DFT results

| Formula | Symmetry | Functional | Result |
|---|---|---|---|
| La2Ir4CuP3 | P-4m2 | r2SCAN | minimum iridium–phosphorus bond distance d_min 2.31 Å; minimum iridium–copper bond distance d_min 2.44 Å; minimum lanthanum–iridium bond distance d_min 3.13 Å |
| La6P5Se | C2/m, #12 | r2SCAN+rVV10 | second-order elastic constant C46 20.2 GPa |
| Sc3Pd2Si4 | C2/m, #12 | r2SCAN | E_form -0.9 eV per atom |
| Y4Te3S4 | C2/m, #12 | r2SCAN+rVV10 | shear elastic modulus 27.5 GPa; elastic modulus 71.0 GPa; Poisson's ratio 0.29; mass per unit volume 4.76 g/cc; bulk modulus of elasticity 56.5 GPa; universal elastic anisotropy index 0.62 |
| W3MnB4 | Pmm2, #25 | r2SCAN | interband part of Im ε(ω) at a photon energy of 3 eV 15; interband part of Im ε(ω) at a photon energy of 5 eV 12 |
| Y4Au5In | P4/mmm, #123 | r2SCAN | worst-axis ρ_0λ 21.4 ×10⁻¹⁶ Ω m² |
| Ca3Fe2O5Cl2 | I4/mmm | r2SCAN+U+rVV10 | spacing between the uppermost valence band and the next one of like spin 0.00 eV |
| Ca11Mn2N10 | Cm, #8 | r2SCAN | Mn 3d PDOS per atom integrated over occupied states 5.3; occupied Mn 3d band centre relative to the VBM -3.29 eV; N 2p PDOS per atom integrated over occupied states 4.6; occupied N 2p band centre relative to the VBM -2.41 eV |
| Hf4NbN5 | I4/m | r2SCAN | interband part of Im ε(ω) at a photon energy of 3 eV 2.8; interband part of Im ε(ω) at a photon energy of 5 eV 3.0 |
| MgAgAuAl | F-43m | r2SCAN | mean atoms-in-molecules (AIM) charge on Mg 1.63 e; mean atoms-in-molecules (AIM) charge on Ag -0.85 e; mean atoms-in-molecules (AIM) charge on Au -2.04 e; mean atoms-in-molecules (AIM) charge on Al 1.26 e |
| ScRuIrIn | Pmmm, #47 | r2SCAN | In 5s PDOS per atom integrated over occupied states 1.0; barycentre of the filled part of the In 5s band referenced to the Fermi energy -6.63 eV; In 5p PDOS per atom integrated over occupied states 2.2; barycentre of the filled part of the In 5p band referenced to the Fermi energy -3.32 eV |
| Rb3Tl3PtO8 | R-3m, #166 | HSE06 | calculated E_gap 2.1 eV |
| Sr2NiRhCu6 | R-3, #148 | r2SCAN | bulk modulus K 87 GPa |
| Li6CuB4O10 | P-1, #2 | r2SCAN shifted to the HSE06 gap | long-wavelength limit of the optical refractive index n_∞ 1.59; high-frequency dielectric constant ε_∞ 2.53; index of refraction at 589 nm 1.60; Δn(λ → ∞) 0.139; optical anisotropy Δn (589 nm) 0.149; ν_d 58 |
| YCu3P2 | C2/m, #12 | r2SCAN | interband part of Im ε(ω) at a photon energy of 3 eV 14; interband part of Im ε(ω) at a photon energy of 5 eV 8.0 |
| BaSrMn2O5 | P4/mmm, #123 | r2SCAN+SOC | MAE/V 1.41 MJ/m³; MAE 0.52 meV per magnetic atom |